Simulation summary

B2NP (space group Pmc21)
functional: DFT-PBEsol
V/N: 8.6 Å³/atom

RbNbCl₆ (rubidium niobium chloride) (space group R3̄, #148)
functional: DFT-r2SCAN
V/N: 27.7 Å³/atom

Y₃ScRh₄Te₄ (yttrium scandium rhodium telluride) (space group P4̄3m, #215)
functional: MACE-MPA-0+D3(BJ) (machine-learned potential)
V/N: 21.9 Å³/atom

Ta8VCr3Fe4 (space group P4/mmm)
functional: PET-OMat-S (machine-learned potential)
V/N: 14.6 Å³/atom

Rh1 S5 Sb3 Se3 (space group Cm, #8)
functional: rev-vdW-DF2
V/N: 23.2 Å³/atom

Co-In-Sn-Pb compound Co₄InSn₄Pb₃ (space group Amm2, #38)
functional: DFT-r2SCAN
V/N: 19.0 Å³/atom

Pt-Cu-Ga compound PtCuGa₄ (space group P4/mmm, #123)
functional: SevenNet-l3i5 (machine-learned potential)
V/N: 17.4 Å³/atom

Cd4 Se1 Te4 Zn1 (space group Cm, #8)
functional: DFT-r2SCAN
V/N: 32.4 Å³/atom